First-principles data

Compound, Symmetry, Functional, Result
Ni14ZnAl, "Amm2, No. 38", r2SCAN, volume 10.8 Å^3/atom
LaY2C6, "C2/m, No. 12", r2SCAN, daylight transmittance of a 10 nm film 83 %; hyperbolic bandwidth 0.00 eV; average interband dielectric loss factor ε″ over the 800–2500 nm band 4.5
Sc4RhGa12, "Im-3m, No. 229", r2SCAN, computed band gap 0.00 eV
CaNiGeH, "P4/nmm, No. 129", r2SCAN, "unscreened Drude ħω_p 4.32 eV; minimum principal-axis bare plasma energy ħω_p,min 1.32 eV; lowest plasmon frequency 14.79 eV; localized surface plasmon resonance quality factor −ε1/ε2 at 633 nm 0.23; absorptance averaged over the solar spectrum in the opaque limit 51 %; daylight transmittance of a 10 nm film 48 %"